DFT results

[DFT-PBEsol] manganese sulfide (MnS) (R-3m), neutral missing Mn atom, 28-atom cell, Mn-rich (remark: doubtful): formation energy = 0.62 eV
[MS2] SnTiPb2O6 (Amm2), neutral missing O atom (site 4 of 5), 30-atom cell, from the pure elements (remark: doubtful: it includes the strain energy of another functional's geometry): formation energy = 3.70 eV
[DFT-PBEsol] zinc germanium nitride (ZnGeN2) (R-3m), neutral missing N atom, 28-atom cell, from the pure elements: formation energy = 2.06 eV
[r2SCAN+D3(BJ)] spinel MgGa2O4 (Fd-3m), neutral O interstitial, 28-atom cell, from the pure elements (remark: doubtful: it includes the strain energy of another functional's geometry): formation energy = 2.10 eV
[DFT (LDA)] cesium calcium hydride (CsCaH3) (R-3m), neutral O interstitial, under -1% of biaxial strain in the (111) plane (on the ordered crystal's own axes), 45-atom cell, from the pure elements: formation energy = -4.15 eV
[RPBE] TcReAg2O8 (I-4), neutral missing Ag atom (site 1 of 2), 24-atom cell, from the pure elements (remark: doubtful: it includes the strain energy of another functional's geometry): formation energy = 1.19 eV
[rev-vdW-DF2] Mo4S3Te5 (P3m1), neutral H interstitial, 36-atom cell, from the pure elements: formation energy = 0.42 eV
[PET-OMat-S (machine-learned potential)] W2MoS4Se2, neutral Se-on-W antisite (next to 4 S and 2 Se) in a sheet, 27-atom cell, from the pure elements: formation energy = 5.31 eV
[BLYP] chromium(III) fluoride (CrF3) (R-3c), neutral interstitial Cr, 32-atom cell, Cr-rich (remark: doubtful: it includes the strain energy of another functional's geometry): formation energy = 2.89 eV
[PET-OMat-S (machine-learned potential)] Al3Ga3As5Sb (P3m1), neutral missing Ga atom (next to 3 As and 1 Sb), 48-atom cell, from the pure elements: formation energy = 2.44 eV
[DFT (r2SCAN)] CuNiSi (F-43m), neutral missing Cu atom, 24-atom cell, from the pure elements (remark: doubtful: it includes the strain energy of another functional's geometry): formation energy = -0.67 eV
[PET-OMat-S+D3(BJ) (machine-learned potential)] lanthanum oxyiodide (LaOI) (P4/nmm), neutral H interstitial, 24-atom cell, from the pure elements: formation energy = 1.75 eV
[DFT-PBE] ZnHgS2 (P6_3mc), neutral missing S atom (next to 1 Hg and 3 Zn), 32-atom cell, from the pure elements (remark: doubtful: it includes the strain energy of another functional's geometry): formation energy = 1.58 eV
[MACE-MPA-0+D3(BJ) (machine-learned potential)] TiZrMg4O8 (C2/m), neutral missing Mg atom (6-fold site), 28-atom cell, from the pure elements: formation energy = 8.02 eV
[DFT-PBE] HfZrO4 (P-4m2), neutral Hf vacancy, 24-atom cell, from the pure elements: formation energy = 16.17 eV
[r2SCAN+D4] BAlSbAs (P1), neutral As-on-Sb antisite (next to 2 Al and 2 B), 48-atom cell, from the pure elements (remark: doubtful: it includes the strain energy of another functional's geometry): formation energy = -0.66 eV